DFT results

CaSr$_4$Ba$_7$ (space group #164), Y-on-Sr substitution (Y$_\text{Sr}$) (site 1 of 2), 1 out of 16; DFT (r2SCAN) (remark: doubtful: the moment doesn't fit the electron count, so bands are partly filled on this k-mesh); net spin moment of the cell 5.501 μB; largest spin moment on one atom 0.797 μB
VMgO$_3$ (space group #63), Ru-on-Mg substitution (Ru$_\text{Mg}$), 1 out of 6; SOGGA; net spin moment of the cell 6 μB; largest spin moment on one atom 1.071 μB
1T-hafnium ditelluride, Gd-on-Hf substitution (Gd$_\text{Hf}$), 1 out of 9; HSE06+D3(BJ); net spin moment of the cell 6.933 μB; largest spin moment on one atom 6.893 μB
ThBaCs$_2$S$_4$ (space group #10), As-on-S substitution (As$_\text{S}$) (next to 1 Th), As doping level: 12.5%; DFT (r2SCAN); net spin moment of the cell 1 μB; largest spin moment on one atom 0.598 μB
triclinic bismuth tantalate, Zr-on-Ta substitution (Zr$_\text{Ta}$) (site 2 of 2), 1 out of 4; B1WC (remark: doubtful); net spin moment of the cell 0.500 μB; largest spin moment on one atom 0.104 μB
LuH$_2$Br, neutral vacant Br site (Va$_\text{Br}$) in a sheet, supercell size: 32 atoms; DFT (r2SCAN); net spin moment of the cell 1 μB; largest spin moment on one atom 0.048 μB
21R-silicon carbide, Mn-on-Si substitution (Mn$_\text{Si}$) (site 1 of 7), Mn doping level: 14.3%; r2SCAN+rVV10; net spin moment of the cell 2.951 μB; largest spin moment on one atom 2.749 μB
TaFe4Rh (space group F-43m); hybrid DFT (HSE06); net spin moment of the cell 43.3 μB; largest spin moment on one atom 2.882 μB
vanadium pentoxide (space group #2), Ca-on-vanadium substitution (Ca$_\text{V}$) (5-fold site), 1 out of 8; r2SCAN+rVV10; net spin moment of the cell 1.002 μB; largest spin moment on one atom 1.060 μB
InK$_3$P$_2$ (space group #15), Te-on-P substitution (Te$_\text{P}$), 1 out of 8; r2SCAN+D4 (remark: doubtful: the moment doesn't fit the electron count, so bands are partly filled on this k-mesh); net spin moment of the cell 0.624 μB; largest spin moment on one atom 0.063 μB
Sn$_3$GeO$_8$ (space group #8), neutral vacant Sn site (Va$_\text{Sn}$) (site 2 of 3), supercell size: 36 atoms; DFT (PBEsol); net spin moment of the cell 4 μB; largest spin moment on one atom 0.587 μB
Ba2BiTaO6 (space group R-3), Nb substituting for Ba, 1 in 6; r2SCAN+D3(BJ); net spin moment of the cell 1 μB; largest spin moment on one atom 0.143 μB
Ir$_3$Fe (space group #221), Pt-on-Ir substitution (Pt$_\text{Ir}$), Pt doping level: 8.33%; optB86b-vdW+SOC (remark: doubtful); net spin moment of the cell 11.43 μB; largest spin moment on one atom 2.496 μB
FeSr$_2$As$_2$O$_6$ (space group #12), neutral vacant O site (Va$_\text{O}$) (3-fold site), supercell size: 33 atoms; DFT (r2SCAN); net spin moment of the cell 12 μB; largest spin moment on one atom 3.500 μB
CsBC$_4$N$_4$ (space group #15), neutral vacant B site (Va$_\text{B}$), supercell size: 40 atoms; DFT (r2SCAN); net spin moment of the cell 1 μB; largest spin moment on one atom 0.094 μB
strontium stannate (space group #20), N-on-O substitution (N$_\text{O}$) (site 1 of 4), 1 out of 24; DFT (r2SCAN); net spin moment of the cell 1 μB; largest spin moment on one atom 0.688 μB
La$_2$BaS$_4$ (space group #63), neutral F in an interstitial position (F$_\text{i}$), supercell size: 28 atoms; r2SCAN+D4 (remark: doubtful: the moment doesn't fit the electron count, so bands are partly filled on this k-mesh); net spin moment of the cell 0.860 μB; largest spin moment on one atom 0.132 μB
geikielite (MgTiO3) (space group R-3), Ga substituting for Ti, 1 in 8; PBEsol+U; net spin moment of the cell 0.997 μB; largest spin moment on one atom 0.142 μB
TlHSnF6 (space group P1), Nb substituting for Sn, 1 in 4; WC; net spin moment of the cell 0.995 μB; largest spin moment on one atom 0.796 μB
PdRb$_2$SSe (space group #36), neutral vacant Rb site (Va$_\text{Rb}$) (9-fold site), supercell size: 30 atoms; DFT (PBEsol) (remark: doubtful: the moment doesn't fit the electron count, so bands are partly filled on this k-mesh); net spin moment of the cell 0.638 μB; largest spin moment on one atom 0.079 μB
bismuth indate (space group #62), Cd-on-Bi substitution (Cd$_\text{Bi}$), 1 out of 8; DFT (PBEsol) (remark: doubtful); net spin moment of the cell 0.418 μB; largest spin moment on one atom 0.023 μB
InN (space group F-43m), W substituting for In, 1 in 27; AM05 (remark: doubtful); net spin moment of the cell 0.276 μB; largest spin moment on one atom 0.084 μB
MgBi2O6 (space group P42/mnm), Cr substituting for Mg, 1 in 4; DFT (PBEsol) (remark: doubtful: the moment doesn't fit the electron count, so bands are partly filled on this k-mesh); net spin moment of the cell 2.553 μB; largest spin moment on one atom 2.206 μB
2H-CuAlO2 (space group P63/mmc), Ta substituting for Cu, 12.5% Ta; DFT (r2SCAN); net spin moment of the cell 2 μB